SrNb2O3(PO4)2 (space group R-3c)
functional: r2SCAN
mass per unit volume: 4.06 g/cm³
ΔE vs. competing phases: 15 meV per atom
E_coh per atom: 6.13 eV atom⁻¹

ZnO, doped with 10^18.3 cm⁻³ Li, grown at 400 °C with anion share 0.9 and 10^−0.5 bar of hydrogen, annealed at 400 °C
functional: r2SCAN
remark: hydrogen from H2 or its compound with the anion, whichever gives it the lower chemical potential
Fermi energy εF at a temperature of 300 K: 0.164 eV
log10 of the solid solubility limit in atoms/cm³: 19.22
dopant supersaturation: -0.189 eV

ordered Na1.5Li0.5ScO2F (space group P3m1)
functional: BEEF-vdW
enthalpy of formation: -2.91 eV atom⁻¹

Ge, doped with 10^19.45 cm⁻³ Ga, grown at 425 °C
functional: r2SCAN
remark: an upper limit
log10(compensating charge concentration [cm^-3]): 12